First-principles data

With RPBE//r2SCAN+rVV10, we obtain for the reaction Al(CF3COO)* + F* + CF3COOH(g) → Al(CF3COO)2* + HF(g) at a top Al atom (originally bonded to 5 F) on fivefold-coordinated site on the α-AlF3 (01-12) surface (simulation cell with a 1.92 nm² cross-section parallel to the surface) (remark: not checked against measurements; a state may be metastable) a ΔE of ligand uptake of 1.37 eV. Calculations on the reaction Hf(CH3CN)* + CH3CN(g) → Hf(CH3CN)2* at a top Hf atom (originally bonded to 6 F; already out on the surface, 6.3 Å from its lattice site) on surface-fluorinated monoclinic HfO2(-111) (F coverage: 18.3 atoms/nm²) (1.31 nm² cell of a rebuilt version of the surface) with RPBE//r2SCAN+rVV10 (remark: not checked against measurements; the surface has many rebuilt forms, and lower ones may exist; the surface is metastable, as it has a lower form) yield a ΔE of ligand uptake of -1.03 eV. With ωB97M-V//r2SCAN+rVV10, we obtain for the reaction Zr* + F* + Si(CH3)3(OCH3)(g) → Zr(OCH3)* + SiF(CH3)3(g) at a top Zr atom (originally bonded to 6 F) on glassy ZrF4 (simulation cell with a 1.39 nm² cross-section parallel to the surface) (remark: not checked against measurements; one site of one small amorphous model) a ΔE of ligand uptake of -0.50 eV.